Task: estimate the r²SCAN result for a Ga atom (bonded to 4 O; 3.73 Å from the defect) at an O vacancy (charge +2; the missing O was bonded to 4 In; nearest metals In at 2.1 Å, In at 2.2 Å, In at 2.5 Å, In at 2.7 Å and Ga at 3.7 Å) in amorphous ternary oxide containing indium and gallium in a mole ratio of 1 to 1 (remark: not checked against measurements; a learned potential made the glass; without the cell's charged background, about 0.2 eV higher per unit of positive charge; with the core hole its sign may differ).
Answer: initial-state Ga 1s binding-energy shift (relative to its element's mean in the defect-free film) -0.20 eV and initial-state Ga 1s binding-energy shift (relative to the same atom without the defect) -0.05 eV